Ta on Hf's site next to interstitial H in HfZrO4 in Pc (net spin 1 μB at charge +1 and 0 μB at charge 0, in a metastable form at charge +1) was studied in HISS (remark: one charge is never the lowest (negative U); a lower electronic state was found; one vibration describes it poorly; such barriers missed their lab check, and real ones can be far lower), where its classical e⁻ capture barrier (CCD curve crossing, q_initial = +1) equals 0.21 eV and its Marcus barrier height for electron trapping at the defect with charge +1 equals 0.01 eV.

Within G0W0@ωB97X-D3(BJ)//ωB97X-D3(BJ), gaseous CuF(NH2) (name: amidofluorocopper) (remark: not checked against measurements) is found to have an electron binding energy of occupied level 13, numbered downward from the highest with degenerate levels taken together of 13.4 eV, an electron binding energy of occupied level 14, numbered downward from the highest with degenerate levels taken together of 13.4 eV, an electron binding energy of occupied level 15, numbered downward from the highest with degenerate levels taken together of 13.5 eV, an electron binding energy of occupied level 16, numbered downward from the highest with degenerate levels taken together of 14.1 eV, an electron binding energy of occupied level 17, numbered downward from the highest with degenerate levels taken together of 16.0 eV and an electron binding energy of occupied level 18, numbered downward from the highest with degenerate levels taken together of 17.8 eV.

The reaction O-H* + MgCp2 → O-Mg(C5H5)* + CpH (first ligand exchange) on monoclinic HfO2(-111), hydroxylated with 2.3 nm⁻² terminal OH, 2.3 nm⁻² bridging OH and 2.3 nm⁻² H2O (surface supercell of 1.31 nm²) was studied in RPBE//r2SCAN+rVV10 (remark: r2SCAN+rVV10 missed its lab check on barriers; a higher saddle may lie on the way), where its energy of the transition state above the separated reactants equals 0.87 eV and its reverse barrier height with respect to the products in their adsorbed state equals 1.16 eV.

Within RPBE on r2SCAN geometries, vacancy-mediated migration of manganese in titanium carbosilicide in P6_3/mmc (substitutional on the Si site, paired with V_Si) (remark: the same calculation in r2SCAN missed its lab check; diffusion in real samples may be far faster) is found to have an equilibrium-vacancy diffusion activation energy with μ_Si set to bulk Si of 2.74 eV.

the fourth transition state in the aqueous cleavage of the Si-N bond of Si(NH2)F2-NHSiH3 (a cluster model of silicon nitride) by HF with HCl (3 further explicit waters, etchant at 1 mol/L, its parts already together, associative path; at this point: Si-N breaks and H transfer) was studied in ωB97M-V/SMD//B3LYP-D4, where its Si-N WBO (bond to leaving group) equals 0.05, its q_IAO(central Si) equals 2.01 e and its IAO atomic charge on the departing N atom equals -1.02 e.

Within harmonic transition-state theory on rev-vdW-DF2, RhCl(PF3)2* → Rh(PF3)2* + Cl* on Rh(111) already carrying 23.5 × 10¹⁴ B adatoms/cm² (A = 1.57 nm²) (remark: this method missed its lab check on clean surfaces' barriers; the layer has a lower arrangement that the search missed; the surface itself rearranges; the search may have missed a lower arrangement of the layer; no saddle, and the path may rise further; may be too fast, as any rise to the separated fragments isn't counted) is found to have a base-10 logarithm of the reactive sticking coefficient at 300 °C of 0.0.

Within ωB97M-V/SMD//B3LYP-D4, the earliest intermediate of aqueous H3PO4/H3O⁺ cleavage of the Si-N bond of the silicon nitride cluster Si(NH2)F2-NHSiH3 (3 further explicit waters, etchant at 1 mol/L, its parts already together, associative path; at this point: adduct) is found to have a Si-N WBO (bond to leaving group) of 0.82, a q_IAO(central Si) of 1.92 e, an IAO atomic charge on the departing N atom of -1.19 e and a Si-O Wiberg bond order (new bond) of 0.53.

Interstitial Ta in zinc-blende BP in F-43m (charge +1) was studied in r2SCAN, where its interatomic separation r(Ta-B) for the 3 B atoms closest to Ta equals 2.13 Å, its force constant k of the Ta–B stretch (3 nearest B atoms) equals 12.2 eV/Å², its Ta–B distance (4th nearest B atom) equals 2.24 Å, its k_stretch(Ta–B) for the 4th nearest B equals 13.3 eV/Å², its interatomic separation r(Ta-P) for the 3 P atoms closest to Ta equals 2.41 Å and its force constant k of the Ta–P stretch (3 nearest P atoms) equals 9.4 eV/Å².

an m-ZrO2 (-111) slab in vacuum (P21/c, 6 cation layers) (unpassivated, 44 Å² cell containing 1 Ca_Zr and 1 oxygen vacancy, dopants in the second cation layer from the surface) was studied in LDA on r2SCAN+rVV10 geometries (remark: the same calculation in r2SCAN+rVV10 missed its lab check; includes a move of the O vacancy to the surface), where its segregation energy of Ca from the film's middle, negative if favorable equals -1.115 eV per Ca.

The band of the Ru-O stretch of O bonded to Ru (one mode per cell) at the reacting site after the step RuO4 → RuO3* + O* on bare (0001)-oriented Ru (simulation cell of 1.0 nm²) was studied in r2SCAN+rVV10 (remark: the product may have lower forms), where its average interatomic distance in the bonds that stretch equals 1.669 Å and its bond-parallel Cartesian force constant k∥ between the two bonded atoms equals 43.1 eV/Å².

a Si dangling bond (backed by two Si and one O) with added Br near the interface of HfO2/SiO2 on Si(001) (0.5 Å into the Si from interface 4, the lower (001) face of Si against SiO2) was studied in HISS (remark: one site in one model; the site was built around H, so may be tight; a lower structure may be missing; its depth differs with its charge; not checked against measurements), where its E_bind of Br (isolated-atom reference, positive = stable against loss of the atom), same charge 0 with and without the atom equals 3.73 eV, its binding energy Eb with respect to a free Br atom (EF at the Si VBM, Eb > 0 if bound) equals 3.38 eV, its bromine binding energy referenced to the free atom for a Fermi level in the middle of the silicon band gap (positive when bound) equals 3.73 eV and its bromine binding energy referenced to the free atom for a Fermi level at the silicon conduction band edge (positive when bound) equals 3.73 eV.

Phosphorus trapped by the rhodium vacancy in rhodium aluminide in Pm-3m (P with 8 Al and 6 Rh neighbors, incl. vacancy formation, μ_P from PH3 with H2 released, μ_Rh from pure Rh) was studied in r2SCAN (remark: not checked against measurements), where its solution energy without ZPE correction equals 3.84 eV and its heat of solution with zero-point correction equals 3.63 eV.

Within r2SCAN on r2SCAN+rVV10 geometries, the adsorbed product of the step ZnEt2 → ZnEt* + Et* on bare Cu(100) (coverage 0.99 per nm²) (remark: the product may have lower forms) is found to have an adsorbate-modified work function of 4.33 eV.

Within HSE06, Si_Al-La_Al in alpha-aluminum(III) oxide in R-3c (charge 0, spin 1/2, about C1 symmetry, nucleus: O with 1 Si at 1.71 Å, 2 Al at 1.83 to 1.93 Å and 1 La at 2.55 Å, 1.71 Å from the atom with the most spin) (remark: this charge is never the stable one) is found to have a ¹⁷O HFC principal value Aii (lowest in magnitude) of -108 MHz, an intermediate-magnitude principal value of the ¹⁷O hyperfine tensor of -109 MHz, a ¹⁷O principal hyperfine coupling constant (largest in magnitude) of -146 MHz and a core-polarization contribution to the ¹⁷O isotropic hyperfine coupling constant of 7.89 MHz.

the aqueous cleavage of the Si-N bond of Si(CH2SiH3)(OH)2-NHSiH3 (a cluster model of SiCN) by H2F3⁻ (3 further explicit waters, etchant at 1 mol/L, associative path) was studied in ωB97M-V/C-PCM//B3LYP-D4 (remark: this method missed its lab check; ωB97M-V's Si-N barriers are far below those from measured etch rates), where its Gibbs energy of activation at 25 °C taken as the largest increase from the reactants or any preceding minimum equals 63.5 kJ mol⁻¹ and its log10 of the Eyring rate constant per bond (s⁻¹) at 25 °C and 1 M etchant equals 1.7.

gaseous Ti(NEt2) (name: (diethylamido)titanium) was studied in G0W0@ωB97X-D3(BJ)//ωB97X-D3(BJ) (remark: not checked against measurements; a ground state's spin is unsure), where its electron binding energy of occupied level 19, numbered downward from the highest with degenerate levels taken together equals 39.5 eV.